Computed values

When ZrTiO4 (space group P21) is calculated with SevenNet-l3i5 (machine-learned potential), the average volume per atom is 11.1 Å³/atom.